Calculated properties

According to PBE, PdNiGe2 (Pmn21, no. 31) (+3% uniaxial strain along [010]) has a unit-cell parameter a of 3.428 angstrom, a length of lattice vector b of 5.847 angstrom, a cell parameter along the c axis of 6.115 angstrom, a density of 8.411 g/cm³, an average nearest-neighbor distance ⟨d_NN⟩ of 2.443 angstrom and a minimum distance from Ni to its nearest neighbors of 2.439 angstrom. At the PBEsol level, PtCu4 (Immm, no. 71) shows a B_0 of 189 GPa. According to PBE, B2 TiCu (remark: doubtful) has a density of electronic states g(E) within roughly 0.2 eV on either side of the Fermi level of 0.770 states/eV per atom, an average Fermi velocity of 3.055 10⁵ m/s, a shear modulus (VRH average) of 44.42 GPa, a Young's modulus (Voigt–Reuss–Hill average) of 119.5 GPa, a C11 of 159.8 GPa and a C44 of 67.44 GPa. When TiCu (amorphous) is measured, the Young's modulus is 98.6 GPa (metallic glass). At the LDA level, BiSbTe3 (R3m, no. 160) (+1.5% uniaxial strain along [11-20]) shows a mean atomic volume of 32.4 Å^3/atom. At the PET-OMat-S (machine-learned potential) level, W2Nb2C3 (I4/mmm, no. 139) (remark: without LO-TO splitting) shows a highest Γ-point phonon frequency of 698 cm⁻¹. According to PET-MAD-S 1.6 (machine-learned potential), SrSbP (P4/nmm, no. 129) (+2.4% biaxial strain in the (001) plane) has a mean atomic volume of 30.2 Å^3/atom. According to PBEsol, NiAs-type NiBi (+1.6% biaxial strain in the (11-20) plane) has a lattice strain perpendicular to the (11-20) planes of -1.739 %. According to r²SCAN, t-ZrO2 has a calculated energy gap of 4.58 eV. Experimentally, it has a band gap of 5.8 eV (tetragonal).